DFT results

| Crystal | Case | Functional | Remark | Result |
|---|---|---|---|---|
| an isolated pair of neutral O and La atoms | lowest electronic state found, spin-unrestricted | scalar-relativistic r²SCAN | the basis may hold a barely bound electron too tightly | expectation value of S² at a separation of 0.35 Å 0.76 |
| isolated neutral Ag–Sn atom pair | spin-polarized (unrestricted), lowest state found | scalar-relativistic r²SCAN | - | expectation value of S² at a separation of 2.4 Å 0.76 |